* La2YSnN (P2/m): DFT-r2SCAN mean density of states in a window of roughly ±0.4 eV centred on EF 0.706 states/eV per atom
* Ni5GeSi (P4/mmm), Bi substituting for Ge, 1 in 4: HISS mean density of states in a window of roughly ±0.4 eV centred on EF 0.181 states/eV per atom
* Rh₃CoAl₄ (P4/mmm, tetragonal), neutral Al vacancy (VAl) (8-fold site), 32-atom supercell: DFT-HSE06 mean density of states in a window of roughly ±0.4 eV centred on EF 0.180 states/eV per atom, near-EF spin polarization 13.34 %, total spin moment per cell 2.67 μ_B, largest local magnetic moment (spin contribution) 1.220 μ_B
* Co4Cu (I4/mmm): DFT-PBEsol mean density of states in a window of roughly ±0.4 eV centred on EF 1.117 states/eV per atom, near-EF spin polarization -57.95 %, largest local magnetic moment (spin contribution) 1.612 μ_B
* PtNi₆AgAl₈ (Cmmm, orthorhombic): DFT-PBEsol mean density of states in a window of roughly ±0.4 eV centred on EF 0.391 states/eV per atom
* Ta₂Mo₂S₃Se₅ (P3m1, trigonal), neutral S-on-Mo antisite defect (SMo) (site 1 of 2), 36-atom supercell: DFT-HSE06 mean density of states in a window of roughly ±0.4 eV centred on EF 0.389 states/eV per atom
* HfNi7As2 (I4/mmm), neutral Hf vacancy, 50-atom cell: MVS mean density of states in a window of roughly ±0.4 eV centred on EF 0.540 states/eV per atom
* HfZr₂TiN₄ (P3m1, trigonal), Ta dopant on a Zr site (TaZr) (site 2 of 2), 1 of 8 replaced: r2SCAN+SOC mean density of states in a window of roughly ±0.4 eV centred on EF 0.296 states/eV per atom
* AlB2-type MgB₂ (P6/mmm, hexagonal), Nb dopant on a Mg site (NbMg), 1 of 8 replaced: DFT-HSE06 mean density of states in a window of roughly ±0.4 eV centred on EF 0.210 states/eV per atom
* Au₂Ag₅Zn₄ (C2/m, monoclinic), Ga dopant on a Zn site (GaZn) (next to 7 Ag, 2 Au and 3 Zn), 1 of 12 replaced: DFT-PBEsol mean density of states in a window of roughly ±0.4 eV centred on EF 0.231 states/eV per atom
* MgScSe₂ (R3m, rhombohedral), Cl dopant on a Se site (ClSe) (site 1 of 2), 1 of 14 replaced: DFT-PBEsol mean density of states in a window of roughly ±0.4 eV centred on EF 0.498 states/eV per atom
* VRh₂ (Fmmm, orthorhombic): DFT-r2SCAN mean density of states in a window of roughly ±0.4 eV centred on EF 1.100 states/eV per atom
* Zr₆GaBi (Pm3̄, cubic), Sc dopant on a Zr site (ScZr), 1 of 24 replaced: DFT-HSE06 mean density of states in a window of roughly ±0.4 eV centred on EF 0.928 states/eV per atom
* Sn2Ge3 (Cm), Bi substituting for Sn (site 1 of 4), 1 in 12: DFT-HSE06 mean density of states in a window of roughly ±0.4 eV centred on EF 0.133 states/eV per atom
* Mg5Zn (R32), Ga substituting for Zn, 1 in 8: DFT-HSE06 mean density of states in a window of roughly ±0.4 eV centred on EF 0.297 states/eV per atom
* Zr₂WMoC₄ (P2/m, monoclinic), neutral W-on-Mo antisite defect (WMo), 32-atom supercell: SOGGA mean density of states in a window of roughly ±0.4 eV centred on EF 0.308 states/eV per atom
* VMo₄ (R3̄m, rhombohedral), Nb dopant on a vanadium site (Nb_V), 1 of 7 replaced: HISS mean density of states in a window of roughly ±0.4 eV centred on EF 0.370 states/eV per atom
* Co₂AuS₄ (I4₁/amd, tetragonal), neutral Co vacancy (VCo), 28-atom supercell: GAM mean density of states in a window of roughly ±0.4 eV centred on EF 0.606 states/eV per atom
* TiFeP (P6̄2m, hexagonal), Se dopant on a P site (SeP) (next to 3 Fe and 6 Ti), 1 of 9 replaced: DFT-PBEsol mean density of states in a window of roughly ±0.4 eV centred on EF 0.758 states/eV per atom
* WCrMn₄ (F4̄3m, cubic), neutral W-on-Mn antisite defect (WMn), 24-atom supercell: r2SCAN+rVV10 (remark: doubtful) mean density of states in a window of roughly ±0.4 eV centred on EF 1.021 states/eV per atom, near-EF spin polarization 15.42 %, total spin moment per cell 19.79 μ_B, largest local magnetic moment (spin contribution) 2.287 μ_B
* Mg₂PtGaO₆ (R3, rhombohedral), Cd dopant on a Ga site (CdGa), 1 of 4 replaced: HSEsol mean density of states in a window of roughly ±0.4 eV centred on EF 0.283 states/eV per atom
* La₄Bi₃Te (I4/mmm, tetragonal): MS0 mean density of states in a window of roughly ±0.4 eV centred on EF 0.333 states/eV per atom
* Ru₂CuO₆ (P4₂/mnm, tetragonal), neutral Cu vacancy (VCu), 36-atom supercell: DFT-PBEsol mean density of states in a window of roughly ±0.4 eV centred on EF 0.569 states/eV per atom
* Ca₂BiAs (P4/mmm, tetragonal), neutral Bi self-interstitial (Biᵢ), 32-atom supercell: DFT-PBEsol mean density of states in a window of roughly ±0.4 eV centred on EF 0.439 states/eV per atom
* Ti₂Nb₂Mo₂CoCu (P4̄m2, tetragonal): PBEsol+SOC mean density of states in a window of roughly ±0.4 eV centred on EF 0.876 states/eV per atom, largest local magnetic moment (spin contribution) 0.434 μ_B, largest magnitude of the atomic orbital moment μL 0.028 μ_B
* Ca₂MgPd₄Sb₃ (P4̄m2, tetragonal): DFT-r2SCAN mean density of states in a window of roughly ±0.4 eV centred on EF 0.444 states/eV per atom
* NbSn₃S₇Se (P3m1, trigonal), In dopant on a Sn site (InSn) (site 3 of 3), 1 of 9 replaced: TM mean density of states in a window of roughly ±0.4 eV centred on EF 0.352 states/eV per atom
* Pt6Ge3Si (C2/m), Pd substituting for Pt (next to 3 Ge, 5 Pt and 2 Si), 1 in 18: DFT-HSE06 mean density of states in a window of roughly ±0.4 eV centred on EF 0.285 states/eV per atom
* MgPtAl5 (P4/mmm), neutral Al-on-Mg antisite, 28-atom cell: DFT-PBEsol mean density of states in a window of roughly ±0.4 eV centred on EF 0.348 states/eV per atom
* Ba5GaSi2 (Fmmm), K substituting for Ba (13-fold site), 1 in 20: r2SCAN+SOC mean density of states in a window of roughly ±0.4 eV centred on EF 0.849 states/eV per atom
* Fe7Co5Pd2 (P4/mmm): DFT (LDA) mean density of states in a window of roughly ±0.4 eV centred on EF 0.884 states/eV per atom, near-EF spin polarization -61.55 %, largest local magnetic moment (spin contribution) 2.772 μ_B
* MnCoPd₃Ni₃ (P4mm, tetragonal): DFT-r2SCAN (remark: doubtful) mean density of states in a window of roughly ±0.4 eV centred on EF 0.762 states/eV per atom